DFT results

Compound  Symmetry  Functional  Calculated lowest direct bandgap [eV]
Na3VO4  P21  r2SCAN  4.18